Simulation summary

We ran r²SCAN+rVV10 on HF on unpassivated, bare W(110) (coverage 0.88 per nm², reacted: split into F (on W) and H (on W), 1 F-H bond opened) (remark: this method missed its lab check; other products may be lower) and found that its reactive chemisorption energy, gas-phase reference (negative = exothermic) is -2.18 eV.
We ran RPBE on AsH3 on bare C54-phase TiSi2(001) (coverage 0.64 per nm², reacted: split into AsH2 (on Si and Ti) and H (on Si and Ti), 1 As-H bond opened) (remark: not checked against measurements; the thin slab distorts; the surface is metastable, as it has a lower form; other products may be lower) and found that its reactive chemisorption energy, gas-phase reference (negative = exothermic) is -0.73 eV.
We ran ωB97M-V//r²SCAN+rVV10 on MeSH adsorbed on hydroxylated monoclinic ZrO2(-111), with 4.5 bridging OH per nm² (coverage 0.75 per nm², reacted: split into CH3S (on Zr) and H (on O), 1 S-H bond opened) (remark: not checked against measurements; other products may be lower) and found that its reactive chemisorption energy, gas-phase reference (negative = exothermic) is -0.93 eV.
When WCl6 adsorbed on hydroxylated monoclinic HfO2(-111), with 2.3 terminal OH and 2.3 bridging OH per nm² (coverage 0.76 per nm², reacted: split into WCl5 (on Hf and O) and Cl (on Hf), 1 W-Cl bond opened) is calculated with HSE06-D3//r²SCAN+rVV10 (remark: not checked against measurements; other products may be lower), the reactive chemisorption energy, gas-phase reference (negative = exothermic) is -3.67 eV.